HSE06@PBE predicts that ordered Mg0.375Zn0.625S0.875Se0.125 (space group P3m1, No. 156) (+2% biaxial strain in the (11-20) plane, other dimensions held) has a calculated bandgap energy of 2.59 eV.

LDA gives Fe2NiPdPt2 (space group Cm, No. 8) (+3.6% uniaxial strain along [100]) a maximum first-shell bond length around platinum of 2.708 angstrom and a mean lateral strain ε_lat of -1.120 %.

LDA predicts that NiAs-type chromium monotelluride has a DOS near EF (about ±0.2 eV) of 0.680 states/eV per atom, a spin polarization around the Fermi energy of 38.39 % and a max. atomic spin moment ms of 3.720 μB. When it is measured, the ordered moment is 2.45 μB (NiAs type, for Cr).

GW (G0W0@PBEsol) predicts that trigonal lithium hexafluorozirconate has a calculated bandgap energy of 11.07 eV.

PBE predicts that Al2NbNi (space group I-4m2, No. 119) (+3% biaxial strain in the (001) plane, other dimensions held) has a lowest zone-center optical phonon frequency (negative if imaginary) of 110.3 1/cm.

PBE gives an isolated sheet of SeTeZr an E_vac − E_VBM of 5.83 eV.

LDA predicts that Ag3AsCa3P2 (space group P-6, No. 174) (remark: doubtful: it includes the strain energy of another functional's geometry) has a ΔHf of -0.85 eV per atom.

PBEsol gives ScInN2 (space group C2/m) (remark: doubtful) a hole effective mass mh* harmonically averaged over directions of 0.595 mₑ.

LDA predicts that CaCdSn2 (space group P4/mmm, No. 123) has a DOS near EF (about ±0.2 eV) of 0.413 states/eV per atom.

r2SCAN gives KAgO (space group I4/mmm) (remark: doubtful: it includes the strain energy of another functional's geometry) a ΔHf of -0.91 eV per atom.

PBE gives TiTa2V5C4 (space group P3m1) (-1.5% biaxial strain in the (0001) plane) a DOS near EF (about ±0.4 eV) of 0.610 states/eV per atom, an E(ε) − E(0) of 8.296 meV atom⁻¹ and a mean biaxial stress (tension positive) of -7.896 GPa.

PBE predicts that Pb6S5Se (space group P-3m1, No. 164) has an a of 4.272 angstrom, a unit cell dimension c of 20.94 angstrom, a density of 7.438 g/cm^3, a mean distance to the closest neighbouring atom of 3.014 angstrom, a shortest Se–neighbor distance in the first coordination shell of 3.086 angstrom and a maximum first-shell bond length around selenium of 3.086 angstrom.